(111) SrO/BaO superlattice in the rock-salt structure, repeating sequence of 2 then 1 cation planes, unstressed cell by DFT (PBEsol) (remark: not checked against measurements) => energy relative to 0.667 rock-salt SrO + 0.333 rock-salt BaO 35.3 meV per formula unit